At the DFT-r2SCAN level, Cs2KTlF6 [Fm-3m, #225] shows a formation energy from the elements of -2.7 eV atom⁻¹.
According to DFT-r2SCAN, PaHfN2 [R-3m, #166] has a calculated bandgap of 0.0 eV.
According to DFT-HSE06, lithium selenide [F-43m, #216] has a calculated bandgap of 4.1 eV.
According to DFT-PBEsol, Sc3Zr5Co4Si8 [Pm, #6] has a calculated bandgap of 0.0 eV.
According to DFT-r2SCAN, tetragonal chromium monoboride has a calculated bandgap of 0.0 eV. In the lab, CrB (orthorhombic, Bf type, Cmcm) shows a band gap of 0 eV (metallic, no gap).
At the DFT-r2SCAN level, CaAuSi [Imm2, #44] shows a mass per unit volume of 7.33 g/cc, an energy relative to competing phases of -9 meV/atom, a cohesive energy per atom of 4.14 eV atom⁻¹ and a DOS at EF of 0.29 per eV per atom.
According to DFT-r2SCAN, Ba2SrZr2O7 [Cmc2_1, #36] has a formation energy from the elements of -3.5 eV atom⁻¹.
According to DFT-r2SCAN, U2PS [R-3m, #166] has a negative of the reaction energy with ice of 2.87 eV per molecule.
At the DFT-r2SCAN level, BaNi2Al9 [P6/mmm, #191] shows a volume per atom of 18 Å^3/atom.
According to DFT-r2SCAN, boron nitride [Fmm2, #42] has a formation energy from the elements of -1.4 eV atom⁻¹. Measurements on BN (hexagonal, P63/mmc) find a formation enthalpy of -254.4 kJ/mol (298 K).
According to DFT-r2SCAN, NbSiSb [P4/nmm, #129] has a mass per unit volume of 7.35 g/cc, a cohesive energy per atom of 5.01 eV atom⁻¹ and a DOS at EF of 0.157 per eV per atom.
According to r2SCANh, NaBeP [P4/nmm] has a calculated smallest direct band-gap energy Eg,dir of 2.47 eV and a mass per unit volume of 2.22 g/cc.
According to DFT-PBE, Mo4BeB3 [I4/mcm, #140] has a mass per unit volume of 8.09 g/cc, an energy relative to competing phases of 91 meV/atom, a cohesive energy per atom of 6.32 eV atom⁻¹ and a DOS at EF of 0.57 per eV per atom.
According to DFT-r2SCAN, RhIrTe4 [Pmn2_1, #31] has a mass per unit volume of 9.13 g/cc, an energy relative to competing phases of 22 meV/atom, a cohesive energy per atom of 3.99 eV atom⁻¹ and a DOS at EF of 0.30 per eV per atom.
At the DFT-r2SCAN level, chalcopyrite copper gallium disulfide [I-42d, #122] (metal: Li) shows a cathodic limit vs. Li of 1.92 V and a first-step Li uptake capacity of 136 mAh/g.
According to r2SCAN+U, Rb2MnBr5 [P4/mmm] has a formation energy from the elements of -1.5 eV atom⁻¹.
At the r2SCAN+U level, Cr2TiVO8 [Imm2, #44] shows a volume per atom of 10 Å^3/atom.
According to DFT-PBE, Mn3Si [Fm-3m] has a bulk modulus of 212 GPa.
At the DFT-r2SCAN level, rubidium hexafluorophosphate [P6_3mc, #186] shows a mass per unit volume of 2.57 g/cc, an energy relative to competing phases of 25 meV/atom and a cohesive energy per atom of 4.18 eV atom⁻¹.
According to r2SCAN+rVV10, chalcopyrite magnesium germanium phosphide has a volume per atom of 22 Å^3/atom.
At the r2SCAN+U level, Tl2MnPdF6 [P4/mmm, #123] shows a calculated smallest direct band-gap energy Eg,dir of 1.67 eV.
At the DFT-r2SCAN level, Pd3CuSn8 [Pm-3m] shows a shear modulus of 20 GPa and a Young's modulus of 55 GPa.
At the r2SCAN+rVV10 level, LaAlCrS4 [I-4, #82] shows a formation energy from the elements of -1.6 eV atom⁻¹.
According to r2SCAN+rVV10, RbTlCl3 [Fm-3m, #225] has a magnetic moment of 0.0 μB per atom.